Simulation summary

- monoclinic Eu₂YTaO₆ (P2₁/c): r²SCAN+U Neel temperature 4.3 K, mean field temperature 5.0 K, Curie Weiss temperature 2.3 K, magnon bandwidth 0.48 meV, fastest magnon speed 0.098 km/s
- rhombohedral Sc₄PtCu₂Al (R-3m): r²SCAN field gradient Vzz (Pt) 2.27 ×10²¹ V/m², field gradient's asymmetry (Pt) 0.00
- hexagonal HfMnGe (P-62m): r²SCAN Curie temperature 367 K, mean field temperature 767 K, Curie Weiss temperature 767 K, magnon bandwidth 298 meV
- cubic CoFeCr₄S₈ (F-43m): HSE computed least direct gap 1.94 eV
- paracostibite CoSbS: r²SCAN + SOC (remark: The undoped crystal's own electrons and holes change the coefficient by 10 μV/K or more up to 10¹⁹ per cm³ at 600 K and up to 10²⁰ at 900 K, and the second set's often at heavier doping and lower temperature too. Those values, of which some even have their sign reversed, hang on the gap, and on giving electrons and holes the same relaxation time. r2SCAN usually makes a gap too narrow) undoped Seebeck coefficient (600 K) -10 μV/K, undoped Seebeck coefficient (900 K) -58 μV/K
- Pd(100) contact to monolayer PbI₂: r²SCAN+rVV10 with HSE06 band edges (remark: the sheet didn't stay whole; this method failed a lab check: a barrier's change between two contacts, against spectra) electron barrier 0.833 eV
- tetragonal LaCeAg₂Sb₄ (P4mm): r²SCAN+rVV10 mean Bader charge (La) 1.52 e, mean Bader charge (Ce) 1.48 e, mean Bader charge (Ag) -0.16 e, mean Bader charge (Sb) -0.67 e
- cubic Fe₂NbGe (Fm-3m): r²SCAN + SOC magnetic anisotropy constant -0.83 MJ/m³, magnetic anisotropy energy -0.14 meV per magnetic atom
- C(100) (Fd-3m) deposited on MgSe₂(100) (Pa-3): r²SCAN+rVV10 with HSE06 band edges valence offset (film less substrate) -0.43 eV, conduction offset (film less substrate) 2.25 eV
- Hf2ZrIr (P4/mmm): r²SCAN field gradient Vzz (Hf) 4.64 ×10²¹ V/m², quadrupole coupling size (Hf) 378 MHz, highest NQR line (Hf) 81.0 MHz
- monoclinic Pd₂VTe₆ (C2/m): r²SCAN+rVV10 states at the Fermi level per eV per atom of its element (Pd 4d) 0.14, states at the Fermi level per eV per atom of its element (V 3d) 0.60, states at the Fermi level per eV per atom of its element (Te 5s) 0.013, states at the Fermi level per eV per atom of its element (Te 5p) 0.36
- R3m GeTe(11-20) on I-42d CuGaTe2(110): r²SCAN+rVV10 with HSE06 band edges (remark: this method missed its lab check) valence offset (film less substrate) 0.37 eV, conduction offset (film less substrate) -0.23 eV
- SiO₂(01-11) (P3₂21) with a TiW(100) (Fd-3m) [bcc (100)] overlayer: r²SCAN+rVV10 (remark: this method failed a lab check: work of separation) work of separation 2.01 J/m²
- KNpS2 (R-3m): r²SCAN+rVV10 shifted to the HSE06 gap refractive index at 589 nm 2.35
- hexagonal LaTeF (P6₃/mmc): HSE06 + SOC undoped carriers of each sign (600 K) 3.7e+13 per cm³
- monoclinic SrCuScSe₃ (P2₁/m), Hᵢ center: HSE transition level above valence band (+1/-1) 0.93 eV, transition level below conduction band (+1/-1) 0.37 eV
- triclinic Co(CO₃)(O₂) (P1): HSE sizes of the largest moments within atomic spheres (Co) 2.56 μB, sizes of the largest moments within atomic spheres (O) 0.60 μB
- orthorhombic Y₃AlC₃ (Pmma): HSE06 + SOC undoped Seebeck coefficient with scattering by density of states (600 K) -3 μV/K
- ZrVIr (Imma): r²SCAN field gradient's asymmetry (V) 0.16
- rhombohedral SrIr₆In₁₂ (R-3m), iridium-193 Mössbauer spectra: r²SCAN quadrupole splitting (Ir) 0.77 mm/s, field gradient Vzz (Ir) 4.78 ×10²¹ V/m², field gradient's asymmetry (Ir) 0.50
- monoclinic NaBi₂IrO₆ (P2₁/c): r²SCAN field gradient Vzz (Ir) 3.51 ×10²¹ V/m², field gradient's asymmetry (Ir) 0.76, quadrupole coupling size (Ir) 69.3 MHz, highest NQR line (Ir) 37.8 MHz
- cubic ordered Ga₀.₇₅Al₀.₂₅Sb (P-43m), Sb_Al center: DD-RSH-CAM transition level above valence band (+2/+1) 0.50 eV, transition level below conduction band (+2/+1) 0.60 eV, transition level above valence band (+1/0) 0.79 eV, transition level below conduction band (+1/0) 0.30 eV
- tetragonal Hf₂Ni₂InBi (I-42d): GW (G0W0@r²SCAN) computed least direct gap 0.50 eV, computed band gap with spin-orbit coupling 0.45 eV, computed least direct gap with spin-orbit coupling 0.45 eV
- α-silicon nitride-structured Si₃N₄(10−10)–Mg(0001) interface: r²SCAN+rVV10 (remark: this method failed its lab check) work of separation 1.98 J/m², work of adhesion (at most twice the metal's surface energy) 1.33 J/m², contact angle 0 degrees